First-principles data

At the r²SCAN+rVV10 level, Si₂Cl₆ adsorbed on the clean Cu(111) surface (associative (non-dissociative) adsorption at 1.14 nm⁻²) (remark: at best metastable, as a reacted form is lower in r2SCAN+rVV10) shows a deformation energy of the surface of 0.01 eV, a deformation energy of the adsorbate of 0.08 eV, an interaction energy of the deformed adsorbate and surface of -0.73 eV and a nonlocal dispersion term of the adsorption energy of -0.59 eV. According to r²SCAN+rVV10, NF3 adsorbed on AlN(0001), with NH2 on three in four of the top Al atoms and NH3 on the rest (coverage 1.00 per nm², intact) (remark: the slab has an unscreened polarization field) has a deformation energy of the surface of 0.00 eV, a deformation energy of the adsorbate of 0.00 eV, an interaction energy of the deformed adsorbate and surface of -0.20 eV, a nonlocal dispersion term of the adsorption energy of -0.13 eV, a zero-point energy change on adsorption of 0.01 eV and a highest harmonic wavenumber of the adsorbate of 1036 cm-1.